First-principles data

Crystal, System, Method, Remark, Formation energy of the defect in the +1 charge state [eV]
F_O defect in a-In-Zn-O (In/Zn = 5/1), "O site originally coordinated by Zn (2.07 Å) and three In (2.16, 2.19, 2.33 Å), EF at the CBM, referenced to ½F2 and ½O2", HISS, a learned potential made the glass; not checked against measurements; one site in one model, -0.96